Computed values

r2SCAN+rVV10 gives GaNiSbS₄ [P4₁22] a volume per atom of 20.1 A^3/atom.